Calculated properties

According to r²SCAN+rVV10, Gd,Ti-codoped polar orthorhombic (Pca2_1) HfO<sub>2</sub> with Gd on 6.25% and Ti on 3.12% of the cation sites and compensating vacancies on 1.56% of the O sites (no applied stress, one SQS realization with cell contents Hf<sub>29</sub>Gd<sub>2</sub>TiO<sub>63</sub>) has a cell volume per cation of 33.52 Å³ and an average anion off-centring along the polar direction, relative to the fluorite sites of 0.264 angstrom.
According to r²SCAN+rVV10, B3-type Al<sub>0.75</sub>Sc<sub>0.25</sub>N:Si with cation-site occupancies of 12.5% Si and 4.17% compensating vacancies (no applied stress, one SQS realization with cell contents Al<sub>28</sub>Sc<sub>12</sub>Si<sub>6</sub>N<sub>48</sub>) has a cell volume per cation of 22.32 Å³.
At the r²SCAN+rVV10 level, Gd,Sc-codoped polar orthorhombic (Pca2_1) HfO<sub>2</sub> with Gd on 6.25% and Sc on 6.25% of the cation sites and compensating vacancies on 3.12% of the O sites (cell relaxed to zero stress, single Hf<sub>28</sub>Gd<sub>2</sub>Sc<sub>2</sub>O<sub>62</sub> SQS, all units switched together through Pbcm, oxygen penetrating the cation planes) (remark: 4f levels left out) shows a volume per cation at the transition state of 32.93 Å³ and a calculated band gap (at the transition state) of 3.85 eV.
According to r²SCAN+rVV10, Mo-substituted ZrO<sub>2</sub> in the antipolar orthorhombic Pbca structure with 12.5% dopant and 6.25% compensating vacancies, both on the cation sublattice (no applied stress, one SQS realization with cell contents Zr<sub>26</sub>Mo<sub>4</sub>O<sub>64</sub>) has a cell volume per cation of 33.09 Å³.
According to r²SCAN+rVV10, aluminum-doped Hf<sub>0.5</sub>Zr<sub>0.5</sub>O<sub>2</sub>, monoclinic P21/c polymorph, 6.25% cation-site substitution, 1.56% of O sites vacant as compensation (coherent with the (111) plane of the polar phase at -2% biaxial strain, in its own most stable orientation, one SQS supercell (Hf<sub>15</sub>Zr<sub>15</sub>Al<sub>2</sub>O<sub>63</sub>)) (remark: the monoclinic phase is strongly distorted) has a cell volume per cation of 34.09 Å³ and an average in-plane normal stress, (σ<sub>1</sub> + σ<sub>2</sub>)/2, tension positive of -2.7 GPa.
At the r²SCAN+rVV10 level, Mg and Mo co-doped wurtzite AlN (37.5% and 12.5% of cation sites, respectively) (no applied stress, one SQS realization with cell contents Al<sub>24</sub>Mg<sub>18</sub>Mo<sub>6</sub>N<sub>48</sub>) (remark: an electronic state is unsure) shows a cell volume per cation of 23.08 Å³, an axial ratio c/a of 1.532 and a mean internal coordinate u of 0.4000.
At the r²SCAN+rVV10 level, orthorhombic Pca2₁ Hf<sub>0.5</sub>Zr<sub>0.5</sub>O<sub>2</sub> ((111) layer biaxially strained by +1%, one Hf<sub>16</sub>Zr<sub>16</sub>O<sub>64</sub> quasirandom cell, no configurational averaging) shows a cell volume per cation of 33.89 Å³, an average anion off-centring along the polar direction, relative to the fluorite sites of 0.279 angstrom and an average in-plane normal stress, (σ<sub>1</sub> + σ<sub>2</sub>)/2, tension positive of 3.7 GPa.
At the r²SCAN+rVV10 level, wurtzite AlN alloyed with Hf at 4.17% of the metal sites and C at 4.17% of the non-metal sites (zero stress, single Al<sub>46</sub>Hf<sub>2</sub>C<sub>2</sub>N<sub>46</sub> SQS, homogeneous polarization switching via the nonpolar h-BN-like phase) shows a volume per cation at the transition state of 20.06 Å³, a c/a at the transition state of 1.302 and a calculated band gap (at the transition state) of 3.64 eV.
At the r²SCAN+rVV10 level, polar orthorhombic (Pca21) Hf0.5Zr0.5O2 with Al on 6.25% of the cation sites, Gd on 6.25% of the cation sites and compensating vacancies on 3.12% of the O sites (stress-free, one quasi-random Hf14Zr14Al2Gd2O62 cell) shows a cell volume per cation of 33.54 Å³ and an average anion off-centring along the polar direction, relative to the fluorite sites of 0.230 angstrom.
At the r²SCAN+rVV10 level, Al+V co-substituted HfO<sub>2</sub> with the tetragonal P42/nmc structure (cation-site fractions: 6.25% Al, 6.25% V) (no applied stress, one SQS realization with cell contents Hf<sub>28</sub>Al<sub>2</sub>V<sub>2</sub>O<sub>64</sub>) (remark: the tetragonal cell is distorted, and is tetragonal only on average) shows a cell volume per cation of 32.88 Å³.
At the r²SCAN+rVV10 level, magnesium-doped HfO<sub>2</sub>, monoclinic P21/c polymorph, 3.12% cation-site substitution, 1.56% of O sites vacant as compensation (coherent with the (001) plane of the polar phase at +3% biaxial strain, in its own most stable orientation, one SQS supercell (Hf<sub>31</sub>MgO<sub>63</sub>)) shows a cell volume per cation of 34.77 Å³ and an average in-plane normal stress, (σ<sub>1</sub> + σ<sub>2</sub>)/2, tension positive of 4.0 GPa.
At the r²SCAN+rVV10 level, In-substituted AlN in the rocksalt structure (In cation-site fraction 16.7%) (no applied stress, one SQS realization with cell contents Al<sub>40</sub>In<sub>8</sub>N<sub>48</sub>) shows a cell volume per cation of 18.02 Å³.
At the r²SCAN+rVV10 level, La-doped wurtzite Al<sub>0.75</sub>Sc<sub>0.25</sub>N with La on 12.5% of cation sites (zero stress, one Al<sub>30</sub>Sc<sub>12</sub>La<sub>6</sub>N<sub>48</sub> SQS supercell, best unconstrained minimum-energy path found for switching 48 f.u.) shows a volume per cation at the transition state of 25.05 Å³, a c/a at the transition state of 1.534 and a calculated band gap (at the transition state) of 2.77 eV.
At the r²SCAN+rVV10 level, strontium-doped ZrO<sub>2</sub>, monoclinic P21/c polymorph, 3.12% cation-site substitution, 1.56% of O sites vacant as compensation (coherent with the (111) plane of the polar phase at +2% biaxial strain, in its own most stable orientation, one SQS supercell (Zr<sub>31</sub>SrO<sub>63</sub>)) shows a cell volume per cation of 34.20 Å³ and an average in-plane normal stress, (σ<sub>1</sub> + σ<sub>2</sub>)/2, tension positive of -1.7 GPa.
According to r²SCAN+rVV10, t-phase HfO<sub>2</sub> (space group P42/nmc) with 3.12 cation% Si (no applied stress, one SQS realization with cell contents Hf<sub>31</sub>SiO<sub>64</sub>) has a cell volume per cation of 32.86 Å³.
According to r²SCAN+rVV10, Nd-doped wurtzite GaN with Nd on 8.33% of cation sites (zero stress, single Ga<sub>44</sub>Nd<sub>4</sub>N<sub>48</sub> SQS, homogeneous polarization switching via the nonpolar h-BN-like phase) (remark: 4f levels left out) has a volume per cation at the transition state of 23.53 Å³, a c/a at the transition state of 1.416 and a calculated band gap (at the transition state) of 1.68 eV.